Computed values

Compound, Case, Method, ²⁷Al quadrupolar coupling constant [MHz], η, Voronoi spin population of the atom [electrons], s-orbital spin population in the atom's PAW sphere [electrons], l = 1 component of the spin population in the atom's PAW sphere [electrons], Atomic d spin population ρd (PAW sphere) [electrons]
sapphire (alumina), "Al-site Si next to an Al monovacancy (Si_Al–V_Al), charge -1, spin 1/2, about C1 symmetry, nucleus: Al with 6 O at 1.83 to 1.97 Å, 1.87 Å from the atom with the most spin", HSE06 hybrid DFT, -1.68, 0.28, -0.007, -0.003, -0.005, -0.001